Computed values

| Crystal | Space group | Case | experimental value | Functional | Remark | Polycrystalline longitudinal sound velocity [km/s] | Polycrystalline transverse sound velocity [km/s] | Debye temperature ΘD from the average sound velocity [K] |
|---|---|---|---|---|---|---|---|---|
| Pd6Mg2B | Fm-3m | - | - | MACE-MPA-0 (machine-learned potential) | - | 4.742 | 2.383 | 322.7 |
| LaAu | R-3m | - | - | PBEsol | - | 2.825 | 0.999 | 110.6 |
| Ba2FePbO6 | Fm-3m | - | - | PBEsol | not the ground state | 5.484 | 3.061 | 424.2 |
| Mn3Ir13 | Amm2 | - | - | r2SCAN | not the ground state | 5.252 | 3.057 | 418.3 |
| ordered W0.5Mo0.5 | Fd-3m | - | - | EAM (force field) | - | 5.696 | 3.071 | 406.2 |
| Ag3PSe4 | P-43m | - | - | MACE-MPA-0 (machine-learned potential) | - | 3.226 | 1.384 | 157.2 |
| HfIr7 | Fm-3m | - | - | GFN1-xTB (tight binding) | - | 3.835 | 2.184 | 284.8 |
| VNbFe4 | F-43m | at the lattice parameters of VReFe4 | - | SevenNet-0 (machine-learned potential) | - | 7.858 | 3.207 | 482.8 |
| Rb2AgRhCl6 | Fm-3m | - | - | PET-OMAD-S (machine-learned potential) | - | 3.775 | 1.835 | 211.2 |
| V7Ru | Im-3m | - | - | MACE-MPA-0 (machine-learned potential) | - | 6.462 | 3.042 | 428.1 |
| monteponite (CdO) | - | - | Debye temperature = 415 K (cubic) | SevenNet-l3i5 (machine-learned potential) | - | 4.858 | 2.328 | 325.7 |
| Ga2RuIr | Fm-3m | - | - | MACE-MPA-0 (machine-learned potential) | - | 5.223 | 2.671 | 369.2 |
| CuHf | Pm-3m | - | - | SevenNet-l3i5 (machine-learned potential) | - | 3.889 | 1.684 | 220.5 |
| Ta7Ni | Im-3m | - | - | PET-OMat-S (machine-learned potential) | - | 3.941 | 1.585 | 206.5 |
| Ca3HgO | Pm-3m | at the lattice parameters of Ca3ZnO | - | PET-OMat-S (machine-learned potential) | - | 4.267 | 2.354 | 275.6 |
| Mg2Ru2O7 | Fd-3m | - | - | SevenNet-0 (machine-learned potential) | - | 7.015 | 3.674 | 545.0 |
| ordered Sn0.25Ge0.125Si0.625 | P1 | - | - | PET-MAD-S 1.6 (machine-learned potential) | - | 5.566 | 3.146 | 361.5 |
| NaCl-type CrC | - | - | - | MACE-MPA-0 (machine-learned potential) | - | 8.868 | 4.355 | 724.9 |
| MgLa3Ru | Pm-3m | - | - | MACE-MPA-0 (machine-learned potential) | - | 3.766 | 2.052 | 210.3 |
| BaRhSi | P213 | - | - | PET-OMat-S (machine-learned potential) | - | 4.011 | 1.821 | 209.6 |
| Cu3PS4 | P-43m | - | - | PET-OMAD-S (machine-learned potential) | - | 5.656 | 2.781 | 363.4 |
| VCu7 | Fm-3m | - | - | MACE-MPA-0 (machine-learned potential) | - | 4.922 | 2.488 | 357.3 |
| Rh2CuGe | Fm-3m | - | - | SevenNet-0 (machine-learned potential) | - | 4.684 | 1.470 | 209.1 |
| MnFe8Ni3 | Pmmm | - | - | PBEsol | - | 5.911 | 2.998 | 448.1 |
| Re3Si | Fm-3m | at the lattice parameters of Ti3Si | - | MACE-MPA-0 (machine-learned potential) | - | 4.348 | 1.682 | 229.7 |
| Ca6Fe2O | Fm-3m | - | - | PET-OMat-S (machine-learned potential) | - | 4.441 | 2.708 | 292.4 |
| ScAl4N5 | Immm | - | - | PBEsol | - | 11.04 | 6.833 | 1081 |
| LiCu3 | Pm-3m | - | - | SevenNet-l3i5 (machine-learned potential) | - | 4.696 | 2.290 | 335.7 |
| LiRa2ReO6 | Fm-3m | - | - | PET-MAD-S 1.6 (machine-learned potential) | - | 3.867 | 2.590 | 352.0 |
| InCoSb | F-43m | - | - | SevenNet-0 (machine-learned potential) | - | 4.055 | 1.669 | 207.1 |
| Ca6Mg2N | Fm-3m | - | - | PET-OMat-S (machine-learned potential) | - | 4.702 | 2.415 | 257.5 |
| TiCo4Cu | F-43m | at the lattice parameters of TiCo4Pt | - | MACE-MPA-0 (machine-learned potential) | - | 5.746 | 2.968 | 427.4 |